Computed values

DFT-HSE06 gives YCu3Se3 in R-3 a formation energy per atom of -1.0 eV/atom.
DFT-r2SCAN predicts that K3Zn2Fe2S6 in C2/m has a formation energy per atom of -1.0 eV/atom.
r2SCAN+rVV10 gives TlAgCdSe2 in P21/c a formation energy per atom of -0.4 eV/atom.
HSEsol gives Cs2PdCl6 in Fm-3m a formation energy per atom of -1.3 eV/atom.
DFT-r2SCAN predicts that K2PoO3 in No. 173 has a formation energy per atom of -1.4 eV/atom.
DFT-PBE gives TiTa2Co2Si3 in No. 63 a formation energy per atom of -0.7 eV/atom.
DFT-r2SCAN gives SrMo2O7 in No. 15 a formation energy per atom of -2.4 eV/atom.
DFT-r2SCAN gives MgNiZn in No. 74 a formation energy per atom of -0.3 eV/atom.
DFT-r2SCAN gives LiOsSi in No. 62 a formation energy per atom of -0.3 eV/atom.
DFT-HSE06 gives KMgBi in No. 129 a formation energy per atom of -0.6 eV/atom.
r2SCAN+D4 gives CN2S2Cl2 in No. 61 a formation energy per atom of 0.1 eV/atom.
rev-vdW-DF2 gives LiErS2 in No. 186 a formation energy per atom of -1.9 eV/atom.
DFT-PBE gives Cs3SrCa2Bi3 in No. 67 a formation energy per atom of -0.7 eV/atom.
DFT-r2SCAN gives U2RuSi3 in P6/mmm a formation energy per atom of -0.6 eV/atom.
DFT-r2SCAN gives MnNiAs in No. 194 a formation energy per atom of -0.3 eV/atom.
DFT-PBEsol gives Ca4Ag4Ga in No. 139 a formation energy per atom of -0.3 eV/atom.
DFT-r2SCAN predicts that YSbAs in P-1 has a formation energy per atom of -0.9 eV/atom.
DFT-r2SCAN gives Gd3PbC in No. 221 a formation energy per atom of -0.6 eV/atom.
DFT-PBE gives CaCoN in No. 131 a formation energy per atom of -0.6 eV/atom.
Measurements on SbF3 (Ama2) find a formation enthalpy of -217.2 kcal/mol (298 K). r2SCAN+D3 gives antimony trifluoride (SbF3) in No. 40 a formation energy per atom of -2.5 eV/atom.
DFT-PBEsol predicts that orthorhombic CsAgCl2 has a formation energy per atom of -1.3 eV/atom.
Measurements on CuS (covellite, P63/mmc) find a formation enthalpy of -53.1 kJ/mol (298.15 K). DFT-PBE gives copper(II) sulfide (CuS) in No. 139 a formation energy per atom of 0.0 eV/atom.
DFT-PBE gives Cs3YH6 in P21/c a formation energy per atom of -0.3 eV/atom.
DFT-r2SCAN gives TaCo2Be in No. 225 a formation energy per atom of -0.2 eV/atom.
r2SCAN+rVV10 gives rubidium triborate (RbB3O5) in No. 19 (spin polarization neglected) a formation energy per atom of -2.6 eV/atom.
DFT-r2SCAN predicts that LaIrGe3 in I4mm has a formation energy per atom of -0.8 eV/atom.
DFT-HSE06 gives Sm2MnTiO6 in No. 14 a formation energy per atom of -3.2 eV/atom.
DFT-PBEsol predicts that La2PtSi2 in No. 12 has a formation energy per atom of -1.0 eV/atom.
In experiments on BiI3 (R-3), the formation enthalpy is -151 kJ/mol (298 K). DFT-PBE gives bismuth triiodide (BiI3) in No. 176 a formation energy per atom of -0.4 eV/atom.
vdW-DF3-opt2 predicts that HoPt4Au2Tl in No. 139 has a formation energy per atom of -0.5 eV/atom.
DFT-PBEsol predicts that RbNaPb2Se3 in P-1 has a formation energy per atom of -0.7 eV/atom.
r2SCAN+U gives Li2NiF5 in No. 12 a formation energy per atom of -2.5 eV/atom.